Simulation summary

SiHCl$_2$(ads) on Mo$_3$Si(110) (Si-term., 3.0 CO/nm² preadsorbed), surface cell area 1.35 nm²
functional: optB88-vdW//rev-vdW-DF2
remark: the same calculation in rev-vdW-DF2 missed its lab check on clean surfaces
E$_{form}$ (ref. HCl(g), SiH$_4$(g), H$_2$(g)): -2.81 eV
weakening of adsorption relative to the clean surface (positive if weaker): 0.03 eV

SiH$_3$SiH$_2$(ads) on (Ni,Si)-terminated NiSi(111) with CO(ads) already present at 8.6 nm⁻², surface cell area 1.16 nm²
functional: r²SCAN+rVV10//rev-vdW-DF2
remark: the same calculation in rev-vdW-DF2 missed its lab check on clean surfaces; the surface itself rearranges; the layer rearranges into a higher form than its reference, and a lower one may exist
energy of formation from SiH$_4$(g) and H$_2$(g): 0.34 eV
weakening of adsorption relative to the clean surface (positive if weaker): 1.41 eV